First-principles data

We ran hybrid DFT (HSE06) on Mn2GeTe4 (P-4m2) and found that its calculated VBM–CBM gap is 0.68 eV.
When Cr2CoGa intermetallic (P42/mmc) is calculated with DFT (r2SCAN), the calculated VBM–CBM gap is 0.00 eV.
When Ti8VMo3Al4 intermetallic (Pmm2) is calculated with DFT (r2SCAN), the calculated VBM–CBM gap is 0.00 eV.
When FePd6Au intermetallic (I41/amd) is calculated with DFT (r2SCAN), the calculated VBM–CBM gap is 0.00 eV.
When yttrium tin tantalum nitride (YSn2TaN4) (P3m1) is calculated with r²SCAN+rVV10, the calculated VBM–CBM gap is 0.00 eV.
We ran r²SCAN+rVV10 on Hf2O3(TeO3) (P21/c) and found that its calculated VBM–CBM gap is 3.07 eV.
We ran hybrid DFT (HSE06) on TlInO4H2 (R-3m) and found that its calculated VBM–CBM gap is 2.43 eV.
When Al21C2N (P321) (no spin) is calculated with DFT (r2SCAN), the calculated VBM–CBM gap is 0.00 eV.
When InAl3Bi4 intermetallic (P-43m) is calculated with r²SCAN+rVV10, the calculated VBM–CBM gap is 0.00 eV.
When Bi3Sb5Te3Se9 (P21/m) is calculated with r²SCAN+rVV10, the calculated VBM–CBM gap is 0.40 eV.
When NbPO5 (C2/c) is calculated with DD-RSH-CAM with spin-orbit coupling, the calculated VBM–CBM gap is 5.97 eV.
When double perovskite Ba2ZnUO6 is calculated with hybrid DFT (HSE06), the calculated VBM–CBM gap is 3.62 eV.